Simulation summary

* octafluorocyclobutane adsorbed on α-quartz SiO2(0001) with 9.7 geminal silanols per nm², coverage 0.70 per nm², intact: r2SCAN+rVV10 deformation energy of the surface 0.00 eV, deformation energy of the adsorbate 0.00 eV, interaction energy of the deformed adsorbate and surface -0.37 eV, nonlocal dispersion term of the adsorption energy -0.26 eV